crystal & functional & remark & thermochemical reaction threshold ΔE(0 K) [eV] \\
\hline
C2H4⁺ + Mo(CO)3 + 2e⁻ fragmentation channel of gas-phase Mo(C2H4)(CO)3 under electron impact & B2GP-PLYP-D3(BJ)//ωB97X-D3(BJ) & not checked against measurements & 11.62 \\
the gas-phase dissociative ionization e⁻ + NbO2 → NbO⁺ + O + 2 e⁻ & B2GP-PLYP-D3(BJ)//ωB97X-D3(BJ) & not checked against measurements & 13.85 \\